DFT results

1. C12H12Cl3NO2 (P-1): r2SCAN+rVV10 m_e* 20.00 m_0